DFT results

| Compound | Functional | Remark | Result |
|---|---|---|---|
| bulk diffusion of Cl in Ru | RPBE | the same calculation in r2SCAN missed its lab check | activation energy including any defect formation 3.82 eV |
| H grain-boundary diffusion in bcc Mo, Σ9 (221)/[1-10] symmetric tilt boundary | DFT (r2SCAN) | this method missed its lab check | activation energy including any defect formation (along [1-10]) 0.51 eV; activation energy including any defect formation (along [11-4]) 0.72 eV; activation energy in the easiest direction minus the bulk's 0.34 eV; activation energy in the easiest direction minus the bulk's, plus the segregation energy -0.55 eV |
| diffusion of nitrogen along the Σ3 (111)[1-10] symmetrical tilt grain boundary in face-centered cubic copper | DFT (r2SCAN) | this method missed its lab check | activation energy including any defect formation (along [1-10]) 1.08 eV; activation energy including any defect formation (along [11-2]) 1.08 eV; activation energy in the easiest direction minus the bulk's 0.00 eV; activation energy in the easiest direction minus the bulk's, plus the segregation energy -0.09 eV |
| migration of Al atoms along the symmetric Σ7 [-111] tilt grain boundary on the (321) plane in fcc Rh | RPBE | the same calculation in r2SCAN missed its lab check | activation energy including any defect formation (along [-111]) 1.73 eV; activation energy including any defect formation (along [1-45]) 1.73 eV; activation energy in the easiest direction minus the bulk's -1.48 eV; activation energy in the easiest direction minus the bulk's, plus the segregation energy -1.62 eV |
| Pt diffusion in bulk fcc Ir | DFT-PBEsol | the same calculation in r2SCAN missed its lab check | activation energy including any defect formation 4.53 eV |